Simulation summary

RPBE at r²SCAN's lattice gives a N dopant on a C site complexed with antisite C on the Si sublattice in 4H-SiC (space group P6$_{3}$mc, hexagonal) (4H polytype, charge 0, Cs symmetry, local vibrational mode: the 2nd highest of 3, mostly of atoms other than the defect's C and N, in a phonon gap) (remark: its lab check passed, but had no case like this) a vibrational frequency in the harmonic approximation of 706 1/cm.

harmonic transition-state theory on rev-vdW-DF2 predicts that the cleavage of one Cl atom from adsorbed SiBr$_{2}$Cl to form SiBr$_{2}$* and Cl* on the Sc/Si termination of ScSi(010) (axes chosen so that c < a < b) (remark: this method missed its lab check on barriers; the barrier may be too low, as DFT didn't follow the whole path) has a log10 k$_{fwd}$ (s⁻¹) at 200 °C of 11.3, a log10 k$_{fwd}$ (s⁻¹) at 300 °C of 11.5, a log10 k$_{fwd}$ (s⁻¹) at 400 °C of 11.6 and a log10 of the site-normalized backward rate constant in s⁻¹ at unit coverages, 300 °C of 0.3.

HSE06 predicts that wurtzite GaN with 16.7% Be and 16.7% Hf on the cation sublattice (fully relaxed Ga$_{32}$Be$_{8}$Hf$_{8}$N$_{48}$ supercell, one special quasi-random structure) (remark: this method missed its lab check) has a calculated E$_{g}$ (counting any defect levels) of 3.28 eV.

PBEsol on HSE06 geometries predicts that interstitial Mo in alpha-Al$_{2}$O$_{3}$ (charge +1, spin 1/2, about Ci symmetry, nucleus: Mo with 6 O at 2.12 to 2.14 Å and 2 Al at 2.26 Å, part of the defect and with the most spin) (remark: transition-metal guests' couplings missed their lab check; the orbital term is left out, and may be large) has an isotropic hyperfine coupling constant a$_{iso}$ of ⁹⁵Mo of 71.2 MHz and an anisotropic ⁹⁵Mo hyperfine constant b (A∥ = a + 2b) of -24.0 MHz.